First-principles data

Calculations on LaAgSi (lanthanum silver silicide) (space group I41md, No. 109) with r2SCAN+rVV10 yield a magnetic moment of 0.0 μB/atom. With r²SCAN, we obtain for HfCuSi2 (hafnium copper silicide) (space group P4/nmm, No. 129) a magnetic moment of 0.0 μB/atom.